Simulation summary

According to r2SCAN+rVV10, ZrO2 in the polar orthorhombic Pca2_1 structure with Al replacing 6.25% and Si replacing 3.12% of the cations, charge-balanced by vacancies on 1.56% of the O sites (stress-free, one Zr29Al2SiO63 SQS, monodomain, 1 = long axis, 3 = polarization direction with fluorite as the nonpolar reference) (remark: not checked against measurements; the polar phase is strongly distorted) has a C44 of 71 GPa, a C55 of 41 GPa and a C66 of 73 GPa. At the DFT (LDA) level, scandium-doped HfO2 in the polar Pca2_1 phase, Sc on 12.5% of cation sites with compensating V_O on 3.12% of O sites (Hf28Sc4O62 SQS (one configuration), (111) film, in-plane strain -2% biaxial, single domain, long axis labelled 1, polarization axis labelled 3 with its sense taken from the fluorite parent) (remark: not checked against measurements) shows a C44 of 80 GPa, a C55 of 63 GPa and a C66 of 107 GPa. According to hybrid DFT (HSE06), ZrO2 in the polar orthorhombic Pca2_1 structure with Y replacing 3.12% and Sc replacing 3.12% of the cations, charge-balanced by vacancies on 1.56% of the O sites (stress-free, one Zr30YScO63 SQS, monodomain, 1 = long axis, 3 = polarization direction with fluorite as the nonpolar reference) (remark: not checked against measurements) has a C44 of 83 GPa, a C55 of 74 GPa and a C66 of 110 GPa. At the r2SCAN+rVV10 level, Ce-substituted Pca2₁ HfO2, 6.25% of cation sites (Hf30Ce2O64 SQS (one configuration), (111) film, in-plane strain -1% biaxial, single domain, long axis labelled 1, polarization axis labelled 3 with its sense taken from the fluorite parent) (remark: not checked against measurements) shows a C44 of 97 GPa, a C55 of 98 GPa and a C66 of 138 GPa. According to r2SCAN+rVV10, polar orthorhombic (Pca21) ZrO2 with Y on 6.25% of the cation sites and Ta on 6.25% of the cation sites ((001) film at -2% biaxial strain, one quasi-random Zr28Y2Ta2O64 cell, single domain, axis 1 the long one and 3 along the polarization as counted from fluorite) (remark: not checked against measurements) has a C44 of 89 GPa, a C55 of 99 GPa and a C66 of 143 GPa. According to DFT (LDA), ZrO2 in the polar orthorhombic Pca2_1 structure with Gd replacing 3.12% and Sc replacing 3.12% of the cations, charge-balanced by vacancies on 1.56% of the O sites (stress-free, one Zr30GdScO63 SQS, monodomain, 1 = long axis, 3 = polarization direction with fluorite as the nonpolar reference) (remark: not checked against measurements) has a C44 of 80 GPa, a C55 of 84 GPa and a C66 of 117 GPa. According to r2SCAN+rVV10, barium-doped HfO2 in the polar Pca2_1 phase, Ba on 3.12% of cation sites with compensating V_O on 1.56% of O sites (Hf31BaO63 SQS (one configuration), (001) film, in-plane strain -2% biaxial, single domain, long axis labelled 1, polarization axis labelled 3 with its sense taken from the fluorite parent) (remark: not checked against measurements) has a C44 of 100 GPa, a C55 of 103 GPa and a C66 of 144 GPa. According to DFT (LDA), polar orthorhombic (Pca21) HfO2 with Al on 3.12% of the cation sites and Nb on 3.12% of the cation sites (stress-free, one quasi-random Hf30AlNbO64 cell, single domain, axis 1 the long one and 3 along the polarization as counted from fluorite) (remark: not checked against measurements) has a C44 of 92 GPa, a C55 of 96 GPa and a C66 of 135 GPa. At the DFT (LDA) level, lanthanum-doped Hf0.5Zr0.5O2 in the polar Pca2_1 phase, La on 18.8% of cation sites with compensating V_O on 4.69% of O sites (stress-free, one Hf13Zr13La6O61 SQS, monodomain, 1 = long axis, 3 = polarization direction with fluorite as the nonpolar reference) (remark: not checked against measurements) shows a C44 of 71 GPa, a C55 of 66 GPa and a C66 of 83 GPa. According to DFT (r2SCAN), gadolinium-doped ZrO2 in the polar Pca2_1 phase, Gd on 12.5% of cation sites with compensating V_O on 3.12% of O sites (Zr28Gd4O62 SQS (one configuration), (001) film, in-plane strain 0% biaxial, single domain, long axis labelled 1, polarization axis labelled 3 with its sense taken from the fluorite parent) (remark: not checked against measurements; a more distorted form of the stress-free polar phase is lower) has a C44 of 69 GPa, a C55 of 63 GPa and a C66 of 94 GPa. At the DFT (LDA) level, cation–anion codoped Pca2₁ HfO2 (Sc on 3.12% of cation sites, H on 1.56% of anion sites) (stress-free, one Hf31ScO63H SQS, monodomain, 1 = long axis, 3 = polarization direction with fluorite as the nonpolar reference) (remark: not checked against measurements) shows a C44 of 94 GPa, a C55 of 100 GPa and a C66 of 140 GPa. At the DFT (r2SCAN) level, Sn-substituted Pca2₁ HfO2, 6.25% of cation sites (Hf30Sn2O64 SQS (one configuration), (001) film, in-plane strain -2% biaxial, single domain, long axis labelled 1, polarization axis labelled 3 with its sense taken from the fluorite parent) (remark: not checked against measurements) shows a C44 of 102 GPa, a C55 of 103 GPa and a C66 of 154 GPa. At the DFT (LDA) level, Ti-substituted Pca2₁ HfO2, 12.5% of cation sites (Hf28Ti4O64 SQS (one configuration), (001) film, in-plane strain +2% biaxial, single domain, long axis labelled 1, polarization axis labelled 3 with its sense taken from the fluorite parent) (remark: not checked against measurements) shows a C44 of 83 GPa, a C55 of 63 GPa and a C66 of 110 GPa. At the DFT (LDA) level, magnesium-doped Hf0.5Zr0.5O2 in the polar Pca2_1 phase, Mg on 3.12% of cation sites with compensating V_O on 1.56% of O sites (Zr16Hf15MgO63 SQS (one configuration), (001) film, in-plane strain -1% biaxial, single domain, long axis labelled 1, polarization axis labelled 3 with its sense taken from the fluorite parent) (remark: not checked against measurements) shows a C44 of 85 GPa, a C55 of 93 GPa and a C66 of 132 GPa. According to DFT-PBEsol, gadolinium-doped Hf0.5Zr0.5O2 in the polar Pca2_1 phase, Gd on 6.25% of cation sites with compensating V_O on 1.56% of O sites (Hf15Zr15Gd2O63 SQS (one configuration), (111) film, in-plane strain +1% biaxial, single domain, long axis labelled 1, polarization axis labelled 3 with its sense taken from the fluorite parent) (remark: not checked against measurements) has a C44 of 77 GPa, a C55 of 68 GPa and a C66 of 104 GPa. At the DFT (r2SCAN) level, scandium-doped Hf0.5Zr0.5O2 in the polar Pca2_1 phase, Sc on 12.5% of cation sites with compensating V_O on 3.12% of O sites (Hf14Zr14Sc4O62 SQS (one configuration), (001) film, in-plane strain +2% biaxial, single domain, long axis labelled 1, polarization axis labelled 3 with its sense taken from the fluorite parent) (remark: not checked against measurements; the polar phase is strongly distorted) shows a C44 of 69 GPa, a C55 of 33 GPa and a C66 of 72 GPa.